Calculated properties

formula; theory; remark; result
In0.4375Ga0.5625P/aluminum arsenide interface on AlP0.875Sb0.125(001); HSE06 with spin–orbit coupling; -; "CBO (AlAs − In0.4375Ga0.5625P) -0.300 eV; VBO (In0.4375Ga0.5625P − AlAs) 0.068 eV; calculated bandgap of In0.4375Ga0.5625P 2.047 eV; calculated bandgap of AlAs 1.814 eV"
GaAs0.0625Sb0.9375/aluminum antimonide interface on AlSb(110); HSE06 with spin–orbit coupling; -; "CBO (AlSb − GaAs0.0625Sb0.9375) 0.745 eV; VBO (GaAs0.0625Sb0.9375 − AlSb) 0.485 eV; calculated bandgap of GaAs0.0625Sb0.9375 0.313 eV; calculated bandgap of AlSb 1.543 eV"
In0.625Al0.0625Ga0.3125As0.8125Sb0.1875/In0.3125Al0.6875As0.8125Sb0.1875 on InP(001); HSE06 with spin–orbit coupling; -; "CBO (In0.3125Al0.6875As0.8125Sb0.1875 − In0.625Al0.0625Ga0.3125As0.8125Sb0.1875) 0.711 eV; VBO (In0.625Al0.0625Ga0.3125As0.8125Sb0.1875 − In0.3125Al0.6875As0.8125Sb0.1875) 0.347 eV; calculated bandgap of In0.625Al0.0625Ga0.3125As0.8125Sb0.1875 0.443 eV; calculated bandgap of In0.3125Al0.6875As0.8125Sb0.1875 1.501 eV"
In0.1875Al0.8125Sb/indium antimonide interface on InAs0.25Sb0.75(001); HSE06 with spin–orbit coupling; -; "CBO (InSb − In0.1875Al0.8125Sb) -0.705 eV; VBO (In0.1875Al0.8125Sb − InSb) -0.312 eV; calculated bandgap of In0.1875Al0.8125Sb 1.123 eV; calculated bandgap of InSb 0.106 eV"
indium arsenide/Al0.5Ga0.5Sb interface on GaSb(001); HSE06 with spin–orbit coupling; -; "CBO (Al0.5Ga0.5Sb − InAs) 1.295 eV; VBO (InAs − Al0.5Ga0.5Sb) -0.373 eV; calculated bandgap of InAs 0.263 eV; calculated bandgap of Al0.5Ga0.5Sb 1.184 eV"
GaAs/AlP0.6875Sb0.3125 on GaAs(001); HSE06 with spin–orbit coupling; -; "CBO (AlP0.6875Sb0.3125 − GaAs) -0.049 eV; VBO (GaAs − AlP0.6875Sb0.3125) 0.170 eV; calculated bandgap of GaAs 1.304 eV; calculated bandgap of AlP0.6875Sb0.3125 1.424 eV"
AlAs0.875Sb0.125/Al0.5Ga0.5As interface on In0.4375Al0.5625P(001); HSE06 with spin–orbit coupling; -; "CBO (Al0.5Ga0.5As − AlAs0.875Sb0.125) 0.328 eV; VBO (AlAs0.875Sb0.125 − Al0.5Ga0.5As) 0.004 eV; calculated bandgap of AlAs0.875Sb0.125 1.619 eV; calculated bandgap of Al0.5Ga0.5As 1.951 eV"
In0.4375Ga0.5625As0.4375P0.5625/In0.125Al0.875As interface on GaAs(110); HSE06 with spin–orbit coupling; -; "CBO (In0.125Al0.875As − In0.4375Ga0.5625As0.4375P0.5625) 0.118 eV; VBO (In0.4375Ga0.5625As0.4375P0.5625 − In0.125Al0.875As) 0.243 eV; calculated bandgap of In0.4375Ga0.5625As0.4375P0.5625 1.453 eV; calculated bandgap of In0.125Al0.875As 1.813 eV"
Al0.375Ga0.625P/Al0.9375Ga0.0625P interface on AlP(110); HSE06 with spin–orbit coupling; -; "CBO (Al0.9375Ga0.0625P − Al0.375Ga0.625P) -0.332 eV; VBO (Al0.375Ga0.625P − Al0.9375Ga0.0625P) 0.355 eV; calculated bandgap of Al0.375Ga0.625P 2.226 eV; calculated bandgap of Al0.9375Ga0.0625P 2.248 eV"
SrZr0.25Hf0.75O3/SrSnO3 on SrSnO3(001); a dielectric-dependent hybrid with spin–orbit coupling; this method failed a lab check: barrier for electrons; CBO (SrSnO3 − SrZr0.25Hf0.75O3) -2.090 eV
SrSn0.75Ti0.25O3/lead titanate interface on PbTiO3(001); a dielectric-dependent hybrid with spin–orbit coupling; this method failed a lab check: barrier for electrons; CBO (PbTiO3 − SrSn0.75Ti0.25O3) -1.360 eV
In0.4375Al0.5625As0.375Sb0.625/In0.6875Al0.3125As0.25Sb0.75 interface on InAs(001); HSE06 with spin–orbit coupling; -; "CBO (In0.6875Al0.3125As0.25Sb0.75 − In0.4375Al0.5625As0.375Sb0.625) -0.231 eV; VBO (In0.4375Al0.5625As0.375Sb0.625 − In0.6875Al0.3125As0.25Sb0.75) -0.272 eV; calculated bandgap of In0.4375Al0.5625As0.375Sb0.625 1.099 eV; calculated bandgap of In0.6875Al0.3125As0.25Sb0.75 0.596 eV"
MgS0.3125Se0.6875/AlAs0.5625Sb0.4375 interface on InP(110); HSE06 with spin–orbit coupling; this method failed a lab check: barrier for electrons; CBO (AlAs0.5625Sb0.4375 − MgS0.3125Se0.6875) 0.102 eV
gallium arsenide/Al0.9375Ga0.0625As interface on GaAs(001); HSE06 with spin–orbit coupling; -; "CBO (Al0.9375Ga0.0625As − GaAs) 0.118 eV; VBO (GaAs − Al0.9375Ga0.0625As) 0.546 eV; calculated bandgap of GaAs 1.304 eV; calculated bandgap of Al0.9375Ga0.0625As 1.968 eV"
InAs0.75Sb0.25/aluminum antimonide interface on InAs(110); HSE06 with spin–orbit coupling; -; "CBO (AlSb − InAs0.75Sb0.25) 1.201 eV; VBO (InAs0.75Sb0.25 − AlSb) 0.076 eV; calculated bandgap of InAs0.75Sb0.25 0.085 eV; calculated bandgap of AlSb 1.362 eV"
Al0.3125Ga0.6875As0.4375P0.5625/gallium arsenide interface on GaAs(110); HSE06 with spin–orbit coupling; -; "CBO (GaAs − Al0.3125Ga0.6875As0.4375P0.5625) -0.268 eV; VBO (Al0.3125Ga0.6875As0.4375P0.5625 − GaAs) -0.365 eV; calculated bandgap of Al0.3125Ga0.6875As0.4375P0.5625 1.938 eV; calculated bandgap of GaAs 1.304 eV"
In0.5Ga0.5Sb/gallium antimonide interface on GaSb(001); HSE06 with spin–orbit coupling; -; "CBO (GaSb − In0.5Ga0.5Sb) 0.104 eV; VBO (In0.5Ga0.5Sb − GaSb) 0.158 eV; calculated bandgap of In0.5Ga0.5Sb 0.328 eV; calculated bandgap of GaSb 0.589 eV"
In0.4375Ga0.5625As/AlAs0.5625Sb0.4375 on InP(001); HSE06 with spin–orbit coupling; -; "CBO (AlAs0.5625Sb0.4375 − In0.4375Ga0.5625As) 0.804 eV; VBO (In0.4375Ga0.5625As − AlAs0.5625Sb0.4375) 0.121 eV; calculated bandgap of In0.4375Ga0.5625As 0.627 eV; calculated bandgap of AlAs0.5625Sb0.4375 1.553 eV"
In0.4375Ga0.5625As/In0.625Ga0.375As interface on InP(001); HSE06 with spin–orbit coupling; -; "CBO (In0.625Ga0.375As − In0.4375Ga0.5625As) -0.076 eV; VBO (In0.4375Ga0.5625As − In0.625Ga0.375As) -0.016 eV; calculated bandgap of In0.4375Ga0.5625As 0.627 eV; calculated bandgap of In0.625Ga0.375As 0.536 eV"
In0.875Al0.125Sb/In0.5625Al0.375Ga0.0625Sb interface on In0.875Al0.125Sb(001); HSE06 with spin–orbit coupling; -; "CBO (In0.5625Al0.375Ga0.0625Sb − In0.875Al0.125Sb) 0.209 eV; VBO (In0.875Al0.125Sb − In0.5625Al0.375Ga0.0625Sb) 0.040 eV; calculated bandgap of In0.875Al0.125Sb 0.305 eV; calculated bandgap of In0.5625Al0.375Ga0.0625Sb 0.554 eV"
In0.875Al0.125P/In0.875Ga0.125As0.3125P0.6875 interface on InP(110); HSE06 with spin–orbit coupling; -; "CBO (In0.875Ga0.125As0.3125P0.6875 − In0.875Al0.125P) -0.253 eV; VBO (In0.875Al0.125P − In0.875Ga0.125As0.3125P0.6875) -0.216 eV; calculated bandgap of In0.875Al0.125P 1.537 eV; calculated bandgap of In0.875Ga0.125As0.3125P0.6875 1.068 eV"
aluminum antimonide/Al0.5625Ga0.4375Sb interface on AlSb(110); HSE06 with spin–orbit coupling; -; "CBO (Al0.5625Ga0.4375Sb − AlSb) -0.134 eV; VBO (AlSb − Al0.5625Ga0.4375Sb) -0.220 eV; calculated bandgap of AlSb 1.543 eV; calculated bandgap of Al0.5625Ga0.4375Sb 1.189 eV"
Al0.875Ga0.125As0.5P0.5/In0.25Al0.4375Ga0.3125As interface on GaAs(001); HSE06 with spin–orbit coupling; -; "CBO (In0.25Al0.4375Ga0.3125As − Al0.875Ga0.125As0.5P0.5) 0.228 eV; VBO (Al0.875Ga0.125As0.5P0.5 − In0.25Al0.4375Ga0.3125As) -0.524 eV; calculated bandgap of Al0.875Ga0.125As0.5P0.5 1.914 eV; calculated bandgap of In0.25Al0.4375Ga0.3125As 1.618 eV"
GaAs0.4375Sb0.5625/Zn0.625Cd0.375Se interface on InP(110); HSE06 with spin–orbit coupling; this method failed a lab check: barrier for electrons; CBO (Zn0.625Cd0.375Se − GaAs0.4375Sb0.5625) -0.294 eV